Simulation summary

We ran RPBE//r2SCAN+rVV10 on the reaction Zr* + 4 F* + 2 CH3OH(g) → Zr vacancy + ZrF2(OCH3)2(g) + 2 HF(g) at a top Zr atom (originally bonded to already come out onto the surface, 6.4 Å from its site, and has 6 F) on F-terminated m-ZrO2(-111) (18.0 F nm⁻²) (in a rebuilt form of the surface, 1.33 nm² cell) (remark: r2SCAN+rVV10 missed its lab check on which materials etch; the surface has many rebuilt forms, and lower ones may exist; the surface is metastable, as it has a lower form) and found that its energy of the overall reaction per atom removed is 1.82 eV.
When the reaction Zr* + 4 F* + 2 iPrOH(g) → Zr vacancy + ZrF2(OiPr)2(g) + 2 HF(g) at a top Zr atom (originally bonded to 6 F) on (100) surface of β-ZrF4 (1.54 nm² cell) is calculated with r2SCAN+rVV10 (remark: this method missed its lab check on which materials etch), the energy of the overall reaction per atom removed is 4.23 eV.
We ran ωB97M-V//r2SCAN+rVV10 on the reaction Hf* + 4 F* + 4 Hhfac(g) → Hf(hfac)4(g) + 4 HF(g) at the added Hf atom (originally bonded to 6 F) on HfF4(100) with a single HfF4 unit added (1.52 nm² cell) (remark: r2SCAN+rVV10 missed its lab check on which materials etch) and found that its energy of the overall reaction per atom removed is 1.19 eV.
We ran rev-vdW-DF2//r2SCAN+rVV10 on the etch reaction 1/2 Y2O3(s) + 3 Hhfac(g) → Y(hfac)3(g) + 1.5 H2O(g) of bulk Y2O3 (space group Ia-3) (remark: only r2SCAN+rVV10 has a lab check's verdict) and found that its energy of the overall reaction per atom removed is -0.65 eV.
We ran RPBE//r2SCAN+rVV10 on the reaction Al* + 3 F* + 2 HCl(g) → Al vacancy + AlFCl2(g) + 2 HF(g) at a top Al atom (originally bonded to 4 F and 2 O) on amorphous AlOF (a-AlOF) (in a rebuilt form of the surface, 1.39 nm² cell) (remark: r2SCAN+rVV10 missed its lab check on which materials etch; one site of one small amorphous model) and found that its energy of the overall reaction per atom removed is 3.44 eV.
When the reaction Co* + 2 Cl* + 2 CO(g) → Co vacancy + CoCl2(CO)2(g) at a top Co atom (originally bonded to 5 Cl) on (10-14) CoCl2 surface (1.49 nm² cell) is calculated with ωB97M-V//r2SCAN+rVV10 (remark: not checked against measurements; another spin state is close in energy), the energy of the overall reaction per atom removed is 2.30 eV.
We ran RPBE//r2SCAN+rVV10 on the reaction Al* + 3 F* + 3 H2(g) → AlH3(g) + 3 HF(g) at the added Al atom (originally bonded to 5 F) on α-AlF3(01-12) with one extra AlF3 formula unit (1.92 nm² cell) (remark: r2SCAN+rVV10 missed its lab check on which materials etch) and found that its energy of the overall reaction per atom removed is 6.61 eV.
We ran RPBE//r2SCAN+rVV10 on the reaction Ga* + 3 F* + 2 Hhfac(g) → Ga vacancy + GaF(hfac)2(g) + 2 HF(g) at a top Ga atom (originally bonded to 3 F and 2 O) on fluorinated β-phase Ga2O3(010) with 11.6 F per square nanometre (1.37 nm² cell) (remark: r2SCAN+rVV10 missed its lab check on which materials etch; the surface is metastable, as it has a lower form) and found that its energy of the overall reaction per atom removed is 1.83 eV.
When the etch reaction ZnF2(s) + 2 HCOOH(g) → Zn(HCOO)2(g) + 2 HF(g) of bulk solid ZnF2 (space group P42/mnm) is calculated with r2SCAN+rVV10, the energy of the overall reaction per atom removed is 2.33 eV.
We ran rev-vdW-DF2//r2SCAN+rVV10 on the etch reaction MgCl2(s) + NH3(g) → MgCl2(NH3)(g) of bulk solid MgCl2 (space group R-3m) (remark: only r2SCAN+rVV10 has a lab check's verdict) and found that its energy of the overall reaction per atom removed is 1.21 eV.
We ran r2SCAN+rVV10 on the etch reaction ZnO(s) + 2 Hhfac(g) → Zn(hfac)2(g) + H2O(g) of bulk ZnO (space group P63mc) (remark: a structure isn't fully relaxed) and found that its energy of the overall reaction per atom removed is 0.12 eV.
When the reaction Ni* + 2 Cl* + 2 NMe3(g) → Ni vacancy + NiCl2(NMe3)2(g) at a top Ni atom (originally bonded to 5 Cl) on (10-14) NiCl2 surface (1.44 nm² cell) is calculated with ωB97M-V//r2SCAN+rVV10 (remark: not checked against measurements), the energy of the overall reaction per atom removed is 0.75 eV.
When the reaction Ga* + 3 F* + 3 CH4(g) → Ga(CH3)3(g) + 3 HF(g) at the added Ga atom (originally bonded to 6 F) on GaF3(01-12) with a single GaF3 unit added (2.01 nm² cell) is calculated with HSE06-D3(BJ)//r2SCAN+rVV10 (remark: r2SCAN+rVV10 missed its lab check on which materials etch), the energy of the overall reaction per atom removed is 5.18 eV.
We ran rev-vdW-DF2//r2SCAN+rVV10 on the reaction In* + 3 F* + pyridine(g) → In vacancy + InF3(py)(g) (py = pyridine) at a top In atom (originally bonded to 6 F) on InF3(01-12) (1.17 nm² cell) (remark: not checked against measurements) and found that its energy of the overall reaction per atom removed is 2.77 eV.
We ran RPBE//r2SCAN+rVV10 on the reaction Co* + 2 HCl(g) + PMe3(g) → CoCl2(PMe3)(g) + H2(g) at the added Co atom (originally bonded to 3 Co) on Co(0001) with an adatom (1.31 nm² cell) (remark: not checked against measurements; another spin state is close in energy) and found that its energy of the overall reaction per atom removed is -1.08 eV.
We ran ωB97M-V//r2SCAN+rVV10 on the reaction Hf* + 4 Cl* + 4 HI(g) → Hf vacancy + HfI4(g) + 4 HCl(g) at a top Hf atom (originally bonded to 4 O and 3 Cl) on chlorinated monoclinic HfO2(-111) surface at a Cl coverage of 9.2 nm⁻² (1.31 nm² cell) (remark: r2SCAN+rVV10 missed its lab check on which materials etch; includes the strain of a crowded layer; may include a rearrangement of the surface) and found that its energy of the overall reaction per atom removed is 2.38 eV.